Computed values

Crystal & Symmetry & System & Theory & Remark & Result & measured \\
\hline
PtPd$_{9}$Bi$_{2}$ & No. 123 & neutral V$_{Bi}$ center, 24-atom cell & SCAN+rVV10 & - & electronic density of states near the Fermi level (within about 0.4 eV) 1.134 states/eV per atom & - \\
ordered Hf$_{1.5}$Ti$_{0.5}$MoC$_{2}$N & No. 5 & - & PBEsol & - & enthalpy of formation -0.94 eV atom⁻¹ & - \\
Tl2MnBr6 & Fm-3m & - & PBEsol & - & Θ$_{D}$ (elastic) 130.4 K & - \\
ordered Cs$_{0.8}$K$_{0.2}$H & No. 166 & - & PBEsol & doubtful & electron effective mass 0.47 m₀ & - \\
FeSbSe & No. 14 & (010) surface plane, 12.1 Å film & SevenNet-l3i5 (machine-learned potential) & - & surface energy σ 0.62 J/m2 & - \\
TaMoCo$_{5}$Pt & No. 38 & - & BEEF-vdW & - & electronic density of states near the Fermi level (within about 0.4 eV) 0.874 states/eV per atom; spin polarization ratio near the Fermi energy -12.30 %; maximum local spin moment 0.611 μB & - \\
Sc3AsTe & P21/m & (010) surface, 3.9 Å film & TM & doubtful: it includes the strain energy of another functional's geometry & surface energy σ 1.20 J/m2 & - \\
MgNiPd$_{3}$Ag$_{4}$ & No. 44 & - & SevenNet-l3i5 (machine-learned potential) & - & enthalpy of formation -0.08 eV atom⁻¹ & - \\
CaCu$_{3}$Si$_{4}$O$_{12}$ & No. 204 & - & r²SCAN & - & reciprocal of the direction-averaged inverse hole effective mass 3.917 m₀; Voigt–Reuss–Hill shear modulus 186.1 GPa; modulus of elasticity (Hill average) 456.0 GPa; elastic stiffness coefficient c$_{11}$ 503.5 GPa; elastic stiffness coefficient c$_{12}$ 163.2 GPa; elastic stiffness coefficient c$_{44}$ 197.6 GPa & - \\
MgCoZn$_{11}$ & No. 2 & neutral V$_{Zn}$ center (next to 2 Co and 8 Zn), 26-atom cell & r²SCAN & - & electronic density of states near the Fermi level (within about 0.4 eV) 0.329 states/eV per atom & - \\
GeBiSbTe4 & P2 & neutral antisite Sb on the Ge sublattice (Sb(Ge)) (6-fold site), pure-element reservoirs, 28-atom supercell & LDA & doubtful: it includes the strain energy of another functional's geometry & E$_{f}$ -0.05 eV & - \\
Co3SiGe2 & P-3m1 & - & LDA & - & calculated band gap 0.00 eV & - \\
ordered InP$_{0.25}$As$_{0.75}$ & No. 166 & - & PBEsol & - & cell volume per atom 22.0 Å3/atom & - \\
Mg$_{2}$Zn$_{2}$Sn$_{3}$HgTe$_{8}$ & No. 5 & - & PET-OMAD-S (machine-learned potential) & - & cell volume per atom 36.0 Å3/atom & - \\
ordered Mg$_{0.25}$Zn$_{0.75}$S$_{0.5}$Se$_{0.5}$ & No. 6 & neutral V$_{S}$ center (next to 4 Zn), 32-atom cell & HSE06 & - & calculated maximum bandgap in the neighbourhood of the Fermi energy 2.898 eV; calculated gap between the highest occupied and lowest unoccupied levels 2.898 eV & - \\
SrAl4O7 & C2/c & Na substituting for Sr, 1 in 4 & HSE06 & - & calculated maximum bandgap in the neighbourhood of the Fermi energy 4.010 eV; calculated gap between the highest occupied and lowest unoccupied levels 1.912 eV; M$_{tot}$ per cell 1 μB; maximum local spin moment 0.589 μB & SrAl4O7 (C2/c): optical gap = 5.11 eV (powder, doped with 15% Dy3+, combustion synthesis, UV absorption) \\